With HSE06+D3(BJ)//r2SCAN+rVV10, we obtain for Cu_4/m-HfO₂(1̄11) (clean surface) (lowest-energy structure found, unreacted with the surface) (remark: the same calculation in r2SCAN+rVV10 missed its lab check) a binding energy per atom relative to isolated adatoms (positive = bound) of 0.99 eV, a mean adsorption energy per atom relative to free atoms (positive = exothermic) of 2.29 eV and a splitting energy into 2-atom + 2-atom adsorbed clusters of 0.81 eV.